Simulation summary

compound & space group & theory & remark & highest Γ-point phonon frequency [cm-1] \\
\hline
Ag₂S & Pn3̄m & DFT (PBEsol) & without LO-TO splitting & 380 \\
VNbSi & P3m1 & PET-OMAD-S (machine-learned potential) & without LO-TO splitting & 465 \\
SnGe₄Pb & I4̄m2 & PET-OMAD-S (machine-learned potential) & without LO-TO splitting & 234 \\
GaAuLi₂ & F4̄3m & DFT (PBEsol) & without LO-TO splitting & 401 \\